First-principles data

At the r²SCAN shifted to the HSE06 gap level, hexagonal SrLa4Si3O13 (No. 173) shows a direct absorption onset at α = 1 μm⁻¹ of 6.57 eV, a calculated absorption onset relative to the band gap of 0.10 eV, a direct absorption onset at α = 10 μm⁻¹ of 7.04 eV, an α at 589 nm (direct transitions only) of 0.00 per μm and a maximum theoretical PV efficiency for a 0.5-micrometer-thick absorber (direct absorption only) of 0.0 %.

According to r²SCAN+rVV10, orthorhombic Cs5BiO (No. 71) has a volumetric mass density of 4.93 g/cm³.

At the r²SCAN+rVV10 level, rhombohedral ScSbSe3 (No. 160) shows a valence-band hole effective mass within the ab plane of 0.86 m₀ and a hole mass parallel to the c-axis of 0.38 m₀.

According to r²SCAN+rVV10, rhombohedral PaHSeBr (No. 160) has an occupied Se 4p band centre relative to EF of -3.15 eV, a Br 4p orbital occupancy per atom of 5.1 and an occupied Br 4p band centre relative to EF of -5.07 eV.

According to DFT-r2SCAN, B2 ScCd (Pm-3m) has a Sc 3d orbital occupancy per atom of 2.1, an occupied Sc 3d band centre relative to EF of -1.40 eV, a Cd 4d orbital occupancy per atom of 9.9 and an occupied Cd 4d band centre relative to EF of -8.99 eV.

At the DFT-r2SCAN level, hexagonal LuRhSn (No. 189) shows a bulk modulus K of 123 GPa.

According to DFT-r2SCAN, rhombohedral La3Fe7Ga2 (No. 166) has an E_f of -0.01 eV per atom.

At the DFT-r2SCAN level, Ba2GaGe (Amm2) shows an elastic modulus c44 of 16.8 GPa, an elastic modulus c55 of 12.3 GPa and an elastic modulus c66 of 31.2 GPa.

According to DFT-r2SCAN, tetragonal TiRuPtGa (No. 119) has an average partial charge on titanium by Bader partitioning of 1.54 e, an average partial charge on ruthenium by Bader partitioning of -0.70 e, an average partial charge on platinum by Bader partitioning of -1.30 e and an average partial charge on gallium by Bader partitioning of 0.46 e.

According to DFT-r2SCAN, YAg2Al3 (P6/mmm) has a calculated VBM–CBM gap of 0.00 eV.

According to DFT-r2SCAN, MnFe3P4 (Pm) has a calculated VBM–CBM gap of 0.00 eV.

According to DFT-r2SCAN, Cu6Au2Al (C2/m) has a Cu 3d orbital occupancy per atom of 9.8, an occupied Cu 3d band centre relative to EF of -2.98 eV, an Au 5d orbital occupancy per atom of 9.7, an occupied Au 5d band centre relative to EF of -5.29 eV, an Al 3p orbital occupancy per atom of 2.6 and an occupied Al 3p band centre relative to EF of -4.62 eV.

According to r²SCAN+rVV10, monoclinic Tl3NpSn2Te6 (No. 12) has a volume of 34.1 A^3/atom.

According to DFT-r2SCAN, monoclinic CuTi2O2(PO4)2 (No. 14) has an absolute value of eQV_zz/h at the titanium nucleus of 19.6 MHz, a highest NQR transition frequency for Ti of 3.93 MHz, a P-site Vzz of 1.83 ×10²¹ V/m² and a phosphorus electric field gradient (EFG) asymmetry parameter of 0.53.

At the r²SCAN+rVV10 level, triclinic C14H14ClNO6 (No. 2) shows an absolute value of eQV_zz/h at the chlorine nucleus of 67.6 MHz and a highest NQR transition frequency for Cl of 33.9 MHz.

At the DFT-r2SCAN level, hexagonal CaAl2Si2 (No. 194) shows an elastic modulus c11 of 138 GPa, an elastic modulus c12 of 44.2 GPa, an elastic modulus c13 of 34.9 GPa, an elastic modulus c33 of 94.9 GPa and an elastic modulus c44 of 27.0 GPa.

According to DFT-r2SCAN, tetragonal ScNi2Ir (No. 123) has a net spin moment of 0.24 μ_B/atom.

According to DFT-r2SCAN, orthorhombic Ta3WIr4 (No. 47) has an absorptive part ε2 of the interband dielectric function averaged from 800 to 2500 nm of 30.

According to r²SCAN+rVV10, triclinic C36H26Br2N2O8 (No. 2) has an E_hull of 239 meV/atom, a cohesive energy of 5.26 eV per atom and a volumetric mass density of 1.74 g/cm³.

At the DFT-r2SCAN level, tetragonal CoNi5Zn4 (No. 123) shows a free-carrier plasma energy without interband screening of 5.44 eV, a smallest eigenvalue of the unscreened plasma frequency tensor of 5.21 eV, a lowest bulk plasmon energy of 11.53 eV, a quasi-static Q_LSPR (−ε1/ε2) at 633 nm of 0.60, a solar absorptance of an opaque sample of 33 % and a VLT (10 nm film) of 29 %.

According to DFT-HSE06, monoclinic BiCrSe3 (No. 11) has a calculated direct gap Eg^dir of 0.67 eV and a calculated band gap including spin-orbit coupling of 0.54 eV.

At the r²SCAN+rVV10 level, hexagonal La2BiAs (No. 194) shows an occupied Bi 6p band centre relative to EF of -1.40 eV, an As 4s orbital occupancy per atom of 1.5, an occupied As 4s band centre relative to EF of -10.09 eV, an As 4p orbital occupancy per atom of 3.9 and an occupied As 4p band centre relative to EF of -2.16 eV.

At the r²SCAN+rVV10 level, C15H9BrClN2O3Re (P-1) shows a Bader volume averaged over Cl sites of 31.2 Å³.

According to DFT-r2SCAN, tetragonal Y2Cu4ZnGe3 (No. 115) has an average partial charge on yttrium by Bader partitioning of 1.73 e, an average partial charge on copper by Bader partitioning of -0.38 e, an average partial charge on zinc by Bader partitioning of -0.01 e and an average partial charge on germanium by Bader partitioning of -0.65 e.

According to r²SCAN+U, cubic Ca3Ge3Mo2O12 (No. 230) has a Ca-site Vzz of -2.32 ×10²¹ V/m², a calcium electric field gradient (EFG) asymmetry parameter of 0.25, an absolute value of eQV_zz/h at the calcium nucleus of 2.28 MHz, a highest NQR transition frequency for Ca of 0.486 MHz, a Ge-site Vzz of -4.18 ×10²¹ V/m² and a germanium electric field gradient (EFG) asymmetry parameter of 0.00.

Measurements on SnP (I4mm) find a density of 5.68 g/cm³ (GeP type, tetragonal, high-pressure phase quenched to ambient, powder X-ray diffraction). At the DFT-r2SCAN level, SnP (I4mm) shows a shear modulus μ of 42.2 GPa, an E-modulus of 105 GPa, a Poisson ratio of 0.24, a volumetric mass density of 5.55 g/cm³, an incompressibility K of 61.7 GPa and a universal anisotropy of 1.2.

According to DFT-r2SCAN, monoclinic CaAu6Sb2 (No. 12) has an imaginary dielectric function ε2 (interband only) at 0.5 eV of 38, an imaginary dielectric function ε2 (interband only) at 0.75 eV of 43, an imaginary dielectric function ε2 (interband only) at 1 eV of 46, an imaginary dielectric function ε2 (interband only) at 1.25 eV of 36, an imaginary dielectric function ε2 (interband only) at 1.5 eV of 29 and an imaginary dielectric function ε2 (interband only) at 2 eV of 21.

At the r²SCAN+rVV10 level, triclinic C13H22N2O (No. 2) shows an elastic modulus c11 of 20.5 GPa, an elastic modulus c12 of 5.5 GPa, an elastic modulus c13 of 4.2 GPa, an elastic modulus c22 of 22.8 GPa, an elastic modulus c23 of 4.7 GPa and an elastic modulus c33 of 39.3 GPa.

According to DFT-r2SCAN, ScHf2Ni2 (P4/mbm) has an absolute value of eQV_zz/h at the hafnium nucleus of 1076 MHz, a highest NQR transition frequency for Hf of 230 MHz, a Ni-site Vzz of 5.30 ×10²¹ V/m², a nickel electric field gradient (EFG) asymmetry parameter of 0.49, an absolute value of eQV_zz/h at the nickel nucleus of 20.8 MHz and a highest NQR transition frequency for Ni of 10.8 MHz.

According to r²SCAN+rVV10, BaSb2F8 (C2/m) has an E_hull of 43 meV/atom, a cohesive energy of 4.33 eV per atom, a volumetric mass density of 5.22 g/cm³ and a formation energy E_f calculated with spin–orbit coupling (SOC) of -2.968 eV per atom.

According to DFT-r2SCAN, HgTeF6 (P-31c) has an electron effective mass in the ab plane of 0.77 m₀ and an electron effective mass me* along the c direction of 0.64 m₀.

At the DFT-r2SCAN level, monoclinic Cd2Ti3O8 (No. 12) shows a hole effective mass along a* of 1.7 m₀, a hole effective mass along the b axis of 1.8 m₀ and a hole mass parallel to the c-axis of 3.0 m₀.